Simulation summary

Lu3Os in Pnma was studied in DFT-r2SCAN, where its atomic volume equals 25 A^3/atom.

Within anisotropic Eliashberg theory in r2SCAN, ScZr3MoTc7 in Cm is found to have a Tc (anisotropic Eliashberg, r2SCAN, any SOC correction included) of 15.7 K.

Within DFT-HSE06, Na2InAlSn4 in P21 is found to have a calculated band gap Eg of 0.6 eV.

Within r2SCAN+rVV10, HfTa2Te2 in I4mm is found to have an E_form of -0.5 eV/atom.